First-principles data

formula & symmetry & case & theory & result \\
\hline
PtSn$_{4}$ & Ccce, no. 68 & (001) face, d$_{slab}$ = 12.8 Å & r2SCAN & surface energy γ 0.65 J/m² \\
Mg3ZnO4 & C2/m & neutral Mg vacancy (site 2 of 2), 32-atom cell & PBEsol & mean radial shift ⟨Δr⟩ of the defect's first neighbours (negative if inward) 0.148 Å; maximum atomic displacement in the host lattice 0.158 Å \\
nickel monoboride & Cmcm, no. 63 & (001) face, d$_{slab}$ = 5.9 Å & PBEsol & avg. NN distance r$_{NN}$ 1.921 Å; film thickness (nucleus to nucleus) 4.358 Å; minimum nearest-neighbour distance 1.787 Å \\
Cd$_{2}$SSe & R3m, no. 160 & (11$\bar{2}$0) face, d$_{slab}$ = 8.4 Å & MACE-MPA-0 (machine-learned potential) & surface energy γ 0.27 J/m² \\